DD-PBE0 on HSE06 geometries run on beta-gallium oxide, (Al_Ga–Be_Ga) defect complex, charge +1, spin 1, on the Ga site with 4 O at a mean 1.84 Å and the Ga site with 6 O at a mean 2.00 Å, about C1 symmetry, nucleus: Ga with 6 O at 1.91 to 2.18 Å, 2.18 Å from the atom with the most spin (remark: the isotropic part lacks core polarization) finished: A_iso(⁶⁹Ga) = -19.2 MHz, dipolar hyperfine coupling T(⁶⁹Ga) (A∥ = A_iso + 2T) = -0.09 MHz
HSE run on wurtzite GaN (space group P63mc), Pd on Ga's site, charge -1, spin 1, about Cs symmetry, nucleus: Ga with 4 N at 1.95 to 1.96 Å, 5.13 Å from the atom with the most spin (remark: the isotropic part lacks core polarization) finished: A_iso(⁶⁹Ga) = 7.82 MHz, dipolar hyperfine coupling T(⁶⁹Ga) (A∥ = A_iso + 2T) = 0.77 MHz
DD-PBE0 on HSE06 geometries run on zinc-blende gallium arsenide (space group F-43m, no. 216), (Sn_Ga–H_i) defect complex, charge +1, spin 1/2, about C3v symmetry, nucleus: Ga with 4 As at 2.45 to 2.47 Å, 4.09 Å from the atom with the most spin, mean of 3 alike (remark: this charge is never the stable one; the isotropic part lacks core polarization) finished: A_iso(⁶⁹Ga) = 19.6 MHz, dipolar hyperfine coupling T(⁶⁹Ga) (A∥ = A_iso + 2T) = 5.73 MHz